DFT results

Compound; Space group; System; Theory; Density of states within about 0.4 eV of the Fermi level [states/eV per atom]
C4HfNbTaW; Cm; -; r2SCAN+SOC; 0.305
La2Co5B4; Fmmm; Rh substituting for Co (site 2 of 3), 1 in 15; WC; 0.486
HfN6Nb3Ta2; P-6m2; substitutional O impurity at the N site (O_N) (next to 6 Nb), 1 in 24; HISS; 0.136
epsilon-Ti2N; P42/mnm; Hf substituting for Ti, 6.25% Hf; TM; 0.495